{"compound": "substitutional Y on the Hf site with a paired O vacancy at the 180° domain boundary on the (100) plane in polar Pca2₁ HfO2", "system": "with the tetragonal pattern kept and the polar layers in register, charge +1, defect at (0, 0, 0) and (0.25, -0.25, 0.25) of the non-polar parent's cell, 3-fold O site, one defect per 51 Å² of wall, wall moving with oxygen staying in its cation tetrahedron", "method": "r2SCAN+rVV10", "remark": "not checked against measurements; depends on the cell's width", "energy barrier for moving the defect-free domain wall over the same wall area [eV]": 0.308}
{"compound": "a vacancy of O at the head-to-tail 90° domain wall on (101) in tetragonal PbTiO3", "system": "charge +2, defect at (0, 0.5, 0.5) of the non-polar parent's cell, one defect per 89 Å² of wall", "method": "r2SCAN+rVV10", "remark": "not checked against measurements; a lower bound", "energy barrier for moving the defect-free domain wall over the same wall area [eV]": 0.043}
{"compound": "a proton bound to O at the 180° domain wall on (100) in polar orthorhombic (Pca21) HfO2", "system": "with the tetragonal pattern kept and the polar layers in register, charge +1, defect at (0.25, 0.25, 0.25) of the non-polar parent's cell, 4-fold O site, one defect per 51 Å² of wall, wall moving with oxygen staying in its cation tetrahedron", "method": "r2SCAN+rVV10", "remark": "not checked against measurements; depends on the cell's width", "energy barrier for moving the defect-free domain wall over the same wall area [eV]": 0.308}
{"compound": "nitrogen substituted on the oxygen site at the 180° domain wall on (010) in ferroelectric Pca2_1 HfO2", "system": "with the tetragonal pattern kept and the polar layers in register, at -1% biaxial strain across the polar axis, charge -1, defect at (0.25, 0.75, 0.25) of the non-polar parent's cell, 3-fold O site, one defect per 53 Å² of wall, wall moving with oxygen staying in its cation tetrahedron", "method": "HSE06 on r2SCAN+rVV10 geometries", "remark": "not checked against measurements", "energy barrier for moving the defect-free domain wall over the same wall area [eV]": 0.193}
{"compound": "silicon substituted on the zirconium site at the 180° domain wall on (100) in ferroelectric Pca2_1 ZrO2", "system": "with the tetragonal pattern kept and the polar layers in register, charge 0, defect at (0, 0, 0) of the non-polar parent's cell, one defect per 51 Å² of wall, wall moving with oxygen staying in its cation tetrahedron", "method": "r2SCAN on r2SCAN+rVV10 geometries", "remark": "not checked against measurements; depends on the cell's width", "energy barrier for moving the defect-free domain wall over the same wall area [eV]": 0.182}
{"compound": "proton attached to O at the 180° (11-20) domain boundary in wurtzite-type ZnO", "system": "the armchair inversion boundary, charge +1, one defect per 116 Å² of wall, wall moving held flat", "method": "PBEsol on r2SCAN+rVV10 geometries", "remark": "not checked against measurements", "energy barrier for moving the defect-free domain wall over the same wall area [eV]": 0.956}
{"compound": "nitrogen substituted on the oxygen site at the 180° domain wall on (010) in ferroelectric Pca2_1 Hf0.5Zr0.5O2", "system": "with the tetragonal pattern kept and the polar layers in register, cations ordered in planes that alternate along c, charge -1, defect at (0.25, 0.75, 0.25) of the non-polar parent's cell, 3-fold O site, one defect per 53 Å² of wall, wall moving with oxygen staying in its cation tetrahedron", "method": "PBEsol on r2SCAN+rVV10 geometries", "remark": "not checked against measurements", "energy barrier for moving the defect-free domain wall over the same wall area [eV]": 0.127}
{"compound": "a vacancy of O at the 180° domain wall on (010) in polar orthorhombic (Pca21) HfO2", "system": "with the tetragonal pattern kept and the polar layers in register, at -1% biaxial strain across the polar axis, charge +2, defect at (0.25, 0.75, 0.25) of the non-polar parent's cell, 3-fold O site, one defect per 53 Å² of wall, wall moving with oxygen staying in its cation tetrahedron", "method": "HSE06 on r2SCAN+rVV10 geometries", "remark": "not checked against measurements", "energy barrier for moving the defect-free domain wall over the same wall area [eV]": 0.193}